Within transition-state theory on optB88-vdW//r2SCAN+rVV10, the reaction O-H* + HfCl4 → O-HfCl3* + HCl at a full inhibitor layer of butanethiol (bound by BuSH + OH* → C4H9S* + H2O; 2.7 per nm²), less one molecule per cell, on a-TiO<sub>2</sub> (4.1 OH/nm²) (1.46 nm² cell, gas at 10 Pa) (remark: not checked against measurements; an unconfirmed saddle; one patch of a glass that a learned potential made; with estimated vibrations) is found to have a decadic logarithm of the reaction probability per incident molecule at 250 °C of 0.0.
the gas-phase reaction SiCl3(OSiH3) → SiCl2(OSiH3) + Cl was studied in a collision-limit estimate on ωB97M-V//PBE0-D3(BJ) (remark: not checked against measurements), where its common logarithm of an upper bound on the high-pressure-limit rate constant in s⁻¹ at 200 °C equals -35.0, its common logarithm of an upper bound on the high-pressure-limit rate constant in s⁻¹ at 300 °C equals -25.8 and its common logarithm of an upper bound on the high-pressure-limit rate constant in s⁻¹ at 400 °C equals -19.4.